Calculated properties

We ran DFT (PBEsol) on the perovskite polymorph of KNbO3 ((001) film, +1% biaxial epitaxial strain, Amm2, apc ≤ bpc) (remark: not checked against measurements) and found that its mean polar displacement Δ_Nb along a is 0.138 Å, its average polar displacement of Nb along b is 0.138 Å and its site-averaged Nb polar displacement δc is 0.000 Å.